Simulation summary

The band of the rock of CH3 bonded to two Al (mixed with the Si-O stretch of OH bonded to Al and Si; the higher in wavenumber of 2 such; one mode per cell) at the reacting site after the step O-SiMe3* + Al2Me6 → O-Al2Me5* + SiMe4 (earlier: SiMe3(NMe2) binds at O-H and loses NMe2 as HNMe2) on low-cristobalite SiO2(101) (single-silanol coverage: 4.9 nm⁻²) (cell area 1.6 nm²) was studied in rev-vdW-DF2 (remark: such values missed their lab check in r2SCAN+rVV10; the product may have lower forms), where its harmonic wavenumber equals 824 cm-1.
Within r2SCAN+rVV10, the band of the rock of CH3 bonded to Si (the higher in wavenumber of 2 such; 2 modes per cell) at the reacting site after the step SiMe2(NMe2)2 → SiMe2(NMe2)* + NMe2* on clean α-Al2O3(0001) surface (cell area 1.4 nm²) (remark: such values missed their lab check in r2SCAN+rVV10; other bonds also changed, which the equation doesn't show; the product may have lower forms) is found to have a harmonic wavenumber (intensity-weighted mean) of 866 cm-1.
The band of the symmetric C-H stretch of CH3 bonded to Si (3 modes per cell) at the reacting site after the step Ge-H* + SiMe3(NMe2) → Ge-SiMe3* + HNMe2 on Ge(111) with 100% of its topmost atoms present as Ge–H (one H each) (cell area 1.2 nm²) was studied in DFT-PBEsol (remark: the product may have lower forms), where its harmonic wavenumber (intensity-weighted mean) equals 2940 cm-1.
Within DFT-r2SCAN, the Si_Hf–N_O pair in zircon-type HfSiO4 (charge 0, Cs symmetry, local vibrational mode: the 2nd highest of 3, mostly of atoms other than the defect's Si and N, in a phonon gap) (remark: its lab check passed, but had no case like this; may depend on the cell's size and k-points) is found to have a harmonic wavenumber of 801 cm-1.
Within r2SCAN+rVV10, the band of the scissor of CH2 bonded to C and N (mixed with the antisymmetric deformation of CH3 bonded to C; the lower in wavenumber of 2 such; one mode per cell) at the reacting site before the step N-Hf(NH2)(NEtMe)2* + NH3 → N-Hf(NH2)2(NEtMe)* + HNEtMe (earlier: Hf(NEtMe)4 binds at N-H and loses NEtMe as HNEtMe, then NH3 replaces the grafted group's NEtMe with NH2, releasing HNEtMe) on β-Si3N4(0001) with 6.0 NH2 and 6.0 NH per nm² (1.5 nm² cell) (remark: such values missed their lab check in r2SCAN+rVV10) is found to have a harmonic wavenumber of 1463 cm-1.
Within PBEsol at r2SCAN's lattice, the H_i–V_C pair in 3C-SiC (F-43m) (3C polytype, charge 0, C2v symmetry, local vibrational mode: the highest of 2, an asymmetric Si-H-Si stretch) (remark: rough, as the stretch pulls hard on its neighbours) is found to have a harmonic wavenumber of 1407 cm-1.
Within DFT-PBEsol, the band of the umbrella of SiH3 bonded to Si (one mode per cell) at the reacting site after the step SiH3Cl(g) → SiH3* + Cl* (at the two atoms of one dimer (bare Si and bare Si)) on otherwise H-terminated Si(001)-2×1 (cell area 2.4 nm²) (remark: the product may have lower forms) is found to have a harmonic wavenumber of 801 cm-1.
Within r2SCAN+rVV10, the band of the symmetric C-H stretch of CH3 bonded to S (one mode per cell) at the reacting site after the step OH* + MeSO3H → O3SMe* + H2O on hydroxylated monoclinic HfO2(-111) slab carrying 2.3 bridging and 2.3 terminal OH groups per square nanometer (cell area 1.3 nm²) (remark: such values missed their lab check in r2SCAN+rVV10; the product may have lower forms) is found to have a harmonic wavenumber of 3052 cm-1, an anharmonic wavenumber (Morse estimate) of 2927 cm-1 and a harmonic wavenumber with D in place of H of 2185 cm-1.
The P_N–Fe_Ga pair in wurtzite GaN (charge -1, Cs symmetry, local vibrational mode: the 2nd highest of 3, in a phonon gap) was studied in RPBE at r2SCAN's lattice (remark: its lab check passed, but had no case like this), where its harmonic wavenumber equals 454 cm-1.
The band of the antisymmetric C-H stretch of CH3 bonded to three Ru (one mode per cell) at the reacting site after the step AlMe3 → AlMe2* + Me* on O/Ru(0001) at θ = 1/4 ML, hcp hollow sites, (2×2) (cell area 1.0 nm²) was studied in r2SCAN+rVV10 (remark: such values missed their lab check in r2SCAN+rVV10; the product may have lower forms), where its harmonic wavenumber equals 3059 cm-1, its anharmonic wavenumber (Morse estimate) equals 2926 cm-1 and its harmonic wavenumber with D in place of H equals 2263 cm-1.
The band of the Si-Cl stretch of Cl bonded to Si (mixed with the skeletal bend at Si bonded to Cl, two O and Si; the lower in wavenumber of 2 such; one mode per cell) at the reacting site after the step O-H* + O-Si(SiCl3)Cl2* → (O)2Si(SiCl3)Cl* + HCl (earlier: Si2Cl6 binds at O-H and loses Cl as HCl; SiCl3 = trichlorosilyl) on amorphous InGaZnO4 with 6.9 OH per nm² (1.2 nm² cell) was studied in rev-vdW-DF2 (remark: such values missed their lab check in r2SCAN+rVV10; one small patch, and a learned potential made the glass; the product may have lower forms), where its harmonic wavenumber equals 440 cm-1.
The band of the Zr-O stretch of O bonded to Mo and three Zr (mixed with the Mo-O stretch of O bonded to Mo and three Zr; Zr-O stretch of O bonded to Mo and Zr; one mode per cell) at the reacting site after the step O-H* + MoO2Cl2 → O-MoO2Cl* + HCl on OH-terminated monoclinic ZrO2(-111) (4.5 bridging OH nm⁻²) (cell area 1.3 nm²) was studied in r2SCAN+rVV10 (remark: such values missed their lab check in r2SCAN+rVV10; the product may have lower forms; less sure, as it couples to atoms that were held), where its harmonic wavenumber equals 526 cm-1 and its harmonic wavenumber with D in place of H equals 522 cm-1.